Computed values

tetragonal VRa$_{2}$Si$_{2}$O$_{7}$Cl [No. 100] by r2SCAN+U -> bulk elastic modulus 95 GPa
SrCa2H4Te [P4/mmm] by DFT (r2SCAN) -> volume 18.1 Å³ per atom
Ca3InAs3 [Pnma] by DFT (r2SCAN) -> volume 25.9 Å³ per atom
hexagonal Al$_{3}$Hf$_{2}$C$_{4}$ [No. 194] by DFT-PBE -> bulk elastic modulus 195 GPa
tetragonal FeNaSe$_{2}$ [No. 122] by DFT (r2SCAN) -> site magnetic moment (max.) 3.48 μB, μ_0M_s 0.00 T, energy by which FM order is favored over the best competing order -451.3 meV per magnetic atom
cubic TcNbPbKO$_{6}$ [No. 216] by r2SCAN+rVV10 -> volume 12.6 Å³ per atom
rhombohedral yttrium triiodide [No. 148] by DD-r2SCANH with spin-orbit coupling -> smallest vertical gap relative to the band gap E$_{g}$, both from DD-r2SCANH 0.40 eV
L10 PdNi [No. 123] by DFT (r2SCAN) -> ρ 10.63 g/cm3, energy above the convex hull of competing phases 50 meV atom⁻¹, cohesive energy per atom 4.34 eV atom⁻¹, electronic density of states at the Fermi level N(E$_{F}$) 1.29 per eV per atom
Ba1 Ca1 Mo2 O8 [P2/c, no. 13] by hybrid DFT (HSE06) -> net magnetization 0.00 μB/atom
rhombohedral silver tantalate [No. 148] by DFT-PBEsol -> net magnetization 0.00 μB/atom
Cs2CuHg2O4 [P2/m] by r2SCAN+rVV10 -> energy above the convex hull of competing phases 28 meV atom⁻¹
tetragonal W$_{3}$Ti$_{2}$As$_{4}$ [No. 84] by DFT (r2SCAN) -> enthalpy of formation -0.47 eV atom⁻¹